DFT (r2SCAN) run on monoclinic La-Fe-Sn compound La2Fe3Sn5 (C2/m) finished: electrons per atom (filled shells, Sn 5s) = 1.4, band centre from the Fermi level (filled shells, Sn 5s) = -7.67 eV, electrons per atom (filled shells, Sn 5p) = 2.8, band centre from the Fermi level (filled shells, Sn 5p) = -2.96 eV
DFT (r2SCAN) run on monoclinic P3TeO9 (Cc) finished: electrons per atom (filled shells, P 3p) = 1.0, band centre from the valence band top (filled shells, P 3p) = -7.31 eV, electrons per atom (filled shells, Te 5s) = 1.8, band centre from the valence band top (filled shells, Te 5s) = -10.00 eV, electrons per atom (filled shells, Te 5p) = 2.1, band centre from the valence band top (filled shells, Te 5p) = -4.66 eV
DFT (r2SCAN) run on monoclinic actinium zinc tin oxide (Ac2ZnSnO6) (P2_1/c) finished: electrons per atom (filled shells, Zn 3d) = 9.9, band centre from the valence band top (filled shells, Zn 3d) = -4.26 eV, electrons per atom (filled shells, Ac 6d) = 1.1, band centre from the valence band top (filled shells, Ac 6d) = -2.51 eV, electrons per atom (filled shells, Ac 5f) = 0.4, band centre from the valence band top (filled shells, Ac 5f) = -2.25 eV
DFT (r2SCAN) run on AgCrTiS4 (P2/m) finished: electrons per atom (filled shells, S 3p) = 4.7, band centre from the valence band top (filled shells, S 3p) = -3.17 eV
r2SCAN+U run on Li2CrCl4 (C2/c) finished: electrons per atom (filled shells, Cr 3d) = 4.6, band centre from the valence band top (filled shells, Cr 3d) = -1.82 eV, electrons per atom (filled shells, Cl 3p) = 5.6, band centre from the valence band top (filled shells, Cl 3p) = -3.67 eV
r2SCAN+rVV10 run on tetragonal Bi2Cu2InO4Te2 (I4/mmm) finished: electrons per atom (filled shells, Bi 6s) = 1.7, band centre from the Fermi level (filled shells, Bi 6s) = -10.18 eV, electrons per atom (filled shells, Bi 6p) = 1.5, band centre from the Fermi level (filled shells, Bi 6p) = -5.09 eV, electrons per atom (filled shells, Cu 3d) = 9.8, band centre from the Fermi level (filled shells, Cu 3d) = -2.92 eV
r2SCAN+rVV10 run on triclinic C12H14N4O6Zn (P-1) finished: electrons per atom (filled shells, Zn 3d) = 10, band centre from the valence band top (filled shells, Zn 3d) = -3.92 eV, electrons per atom (filled shells, C 2p) = 2.6, band centre from the valence band top (filled shells, C 2p) = -5.29 eV, electrons per atom (filled shells, O 2p) = 4.9, band centre from the valence band top (filled shells, O 2p) = -3.30 eV
DFT (r2SCAN) run on orthorhombic ordered V7W0.5Mo0.5 (Cmmm) finished: electrons per atom (filled shells, V 3d) = 4.0, band centre from the Fermi level (filled shells, V 3d) = -1.43 eV, electrons per atom (filled shells, W 5d) = 5.2, band centre from the Fermi level (filled shells, W 5d) = -2.24 eV, electrons per atom (filled shells, Mo 4d) = 5.5, band centre from the Fermi level (filled shells, Mo 4d) = -2.20 eV
DFT (r2SCAN) run on tetragonal dysprosium manganese germanide (DyMn2Ge2) (I4/mmm) finished: electrons per atom (filled shells, Dy 5d) = 2.2, band centre from the Fermi level (filled shells, Dy 5d) = -2.84 eV, electrons per atom (filled shells, Mn 3d) = 5.6, band centre from the Fermi level (filled shells, Mn 3d) = -3.10 eV, electrons per atom (filled shells, Ge 4s) = 1.4, band centre from the Fermi level (filled shells, Ge 4s) = -9.40 eV
DFT (r2SCAN) run on tetragonal Gd-Y-Ag compound GdY3Ag4 (P4/mmm) finished: electrons per atom (filled shells, Ag 4d) = 9.7, band centre from the Fermi level (filled shells, Ag 4d) = -5.21 eV
DFT (r2SCAN) run on orthorhombic Sr-Zn compound Sr2Zn3 (Cmce) finished: electrons per atom (filled shells, Zn 3d) = 10, band centre from the Fermi level (filled shells, Zn 3d) = -7.25 eV
r2SCAN+rVV10 run on trigonal ordered Cs0.5Rb0.5ZnAs (P-3m1) finished: electrons per atom (filled shells, Cs 5p) = 6.0, band centre from the valence band top (filled shells, Cs 5p) = -9.64 eV, electrons per atom (filled shells, Rb 4p) = 6.0, band centre from the valence band top (filled shells, Rb 4p) = -11.93 eV, electrons per atom (filled shells, Zn 3d) = 10, band centre from the valence band top (filled shells, Zn 3d) = -7.09 eV
DFT (r2SCAN) run on cubic iridium copper silicide (Ir2CuSi) (Fm-3m) finished: electrons per atom (filled shells, Ir 5d) = 8.2, band centre from the Fermi level (filled shells, Ir 5d) = -3.54 eV, electrons per atom (filled shells, Cu 3d) = 9.7, band centre from the Fermi level (filled shells, Cu 3d) = -2.84 eV, electrons per atom (filled shells, Si 3p) = 2.8, band centre from the Fermi level (filled shells, Si 3p) = -5.63 eV
DFT (r2SCAN) run on tetragonal neodymium palladium germanide (NdPd2Ge2) (I4/mmm) finished: electrons per atom (filled shells, Nd 5d) = 2.1, band centre from the Fermi level (filled shells, Nd 5d) = -2.35 eV, electrons per atom (filled shells, Pd 4d) = 9.3, band centre from the Fermi level (filled shells, Pd 4d) = -3.44 eV, electrons per atom (filled shells, Ge 4s) = 1.3, band centre from the Fermi level (filled shells, Ge 4s) = -9.13 eV
DFT (r2SCAN) run on hexagonal hafnium iridium antimonide (Hf6IrSb2) (P-62m) finished: electrons per atom (filled shells, Sb 5p) = 3.6, band centre from the Fermi level (filled shells, Sb 5p) = -3.97 eV
DFT (r2SCAN) run on orthorhombic lanthanum platinum boride (LaPt3B) (Imma) finished: electrons per atom (filled shells, La 5d) = 2.0, band centre from the Fermi level (filled shells, La 5d) = -3.04 eV, electrons per atom (filled shells, La 4f) = 0.2, band centre from the Fermi level (filled shells, La 4f) = -2.51 eV, electrons per atom (filled shells, Pt 5d) = 8.9, band centre from the Fermi level (filled shells, Pt 5d) = -3.80 eV
r2SCAN+rVV10 run on orthorhombic strontium magnesium nitride (SrMgN) (Cmcm) finished: electrons per atom (filled shells, N 2p) = 5.0, band centre from the Fermi level (filled shells, N 2p) = -2.94 eV
DFT (r2SCAN) run on monoclinic gold gallium silicide (Au8GaSi2) (C2/m) finished: electrons per atom (filled shells, Au 5d) = 9.6, band centre from the Fermi level (filled shells, Au 5d) = -5.00 eV, electrons per atom (filled shells, Ga 4s) = 1.4, band centre from the Fermi level (filled shells, Ga 4s) = -6.78 eV, electrons per atom (filled shells, Ga 4p) = 2.3, band centre from the Fermi level (filled shells, Ga 4p) = -4.47 eV
DFT (r2SCAN) run on cubic La-Mg-In compound La4MgIn12 (Im-3m) finished: electrons per atom (filled shells, In 5p) = 2.0, band centre from the Fermi level (filled shells, In 5p) = -2.65 eV
r2SCAN+rVV10 run on orthorhombic cesium silver bismuth antimonide (Cs4Ag2BiSb) (Amm2) finished: electrons per atom (filled shells, Cs 5p) = 6.0, band centre from the valence band top (filled shells, Cs 5p) = -9.64 eV, electrons per atom (filled shells, Ag 4d) = 9.9, band centre from the valence band top (filled shells, Ag 4d) = -3.91 eV, electrons per atom (filled shells, Bi 6s) = 1.8, band centre from the valence band top (filled shells, Bi 6s) = -9.70 eV
DFT (r2SCAN) run on monoclinic Cu-Zn compound CuZn4 (Cm) finished: electrons per atom (filled shells, Cu 3d) = 9.8, band centre from the Fermi level (filled shells, Cu 3d) = -3.39 eV, electrons per atom (filled shells, Zn 3d) = 10, band centre from the Fermi level (filled shells, Zn 3d) = -7.70 eV
DFT (r2SCAN) run on CoIr6Ga5 (Immm) finished: electrons per atom (filled shells, Co 3d) = 7.6, band centre from the Fermi level (filled shells, Co 3d) = -2.38 eV, electrons per atom (filled shells, Ir 5d) = 8.1, band centre from the Fermi level (filled shells, Ir 5d) = -3.50 eV, electrons per atom (filled shells, Ga 4s) = 1.0, band centre from the Fermi level (filled shells, Ga 4s) = -8.64 eV
DFT (r2SCAN) run on Ni8Pt2Ge (C2/m) finished: electrons per atom (filled shells, Ni 3d) = 8.8, band centre from the Fermi level (filled shells, Ni 3d) = -2.10 eV, electrons per atom (filled shells, Pt 5d) = 9.0, band centre from the Fermi level (filled shells, Pt 5d) = -3.95 eV, electrons per atom (filled shells, Ge 4s) = 1.5, band centre from the Fermi level (filled shells, Ge 4s) = -10.08 eV
r2SCAN+rVV10 run on monoclinic Tl2Ca(SeO3)2 (C2/m) finished: electrons per atom (filled shells, O 2p) = 4.9, band centre from the valence band top (filled shells, O 2p) = -2.65 eV